Calculated properties

We ran DFT-r2SCAN on GaNi4Ge3 in Cm, No. 8 and found that its 11 component of the elastic stiffness tensor in Voigt notation is 210 GPa, its 12 component of the elastic stiffness tensor in Voigt notation is 112 GPa, its 13 component of the elastic stiffness tensor in Voigt notation is 109 GPa, its 22 component of the elastic stiffness tensor in Voigt notation is 258 GPa, its 23 component of the elastic stiffness tensor in Voigt notation is 107 GPa and its 33 component of the elastic stiffness tensor in Voigt notation is 281 GPa.
When CoPd2Pt2 in I4/mmm is calculated with DFT-r2SCAN, the fractional change in magnetic moment per fractional change in volume is -0.10 and the bulk modulus is 213 GPa.
When La3SnS2 in Immm is calculated with r2SCAN+rVV10, the colour parameter L* is 65, the CIELAB a* is -1, the CIELAB b* is 1 and the metric chroma C*ab is 1.
When AlAgScLa in F-43m, No. 216 is calculated with DFT-r2SCAN, the cell volume per atom is 24 Å^3/atom.
We ran DFT-r2SCAN on GaPtPdSc in F-43m, No. 216 and found that its reflectance dip wavelength is 510 nm and its dip reflectivity R_dip is 32 %.
We ran DFT-r2SCAN on BeCuF5 in C2/c, No. 15 and found that its magnetic moment is 0.0 Bohr magnetons per atom.
We ran DFT-r2SCAN on Pd2NiSb2 in Ibam, No. 72 and found that its Fermi-level DOS including spin-orbit effects is 0.41 per eV per atom.
We ran DFT-r2SCAN on Ir3Fe in Pmmm, No. 47 and found that its average volume of iron atoms by Bader partitioning is 9.5 Å³ and its average volume of iridium atoms by Bader partitioning is 15.2 Å³.
We ran DFT-r2SCAN on IrCaSr3O6 in R-3c, No. 167 and found that its effective mass of electrons is 4.60 m_e.
We ran DFT-HSE06 on PmTeCl in P4/nmm, No. 129 (remark: 4f levels left out) and found that its calculated direct gap Eg^dir is 1.01 eV, its calculated E_gap with SO coupling is 0.70 eV and its calculated direct band gap with SOC is 0.70 eV.
We ran DFT-r2SCAN on BaZn11Al in C2/m and found that its colour parameter L* is 90, its CIELAB a* is -1, its CIELAB b* is -1 and its metric chroma C*ab is 1.
We ran DFT-r2SCAN on W2VTi in Immm, No. 71 and found that its ρλ along the worst axis is 12.5 ×10⁻¹⁶ Ω m².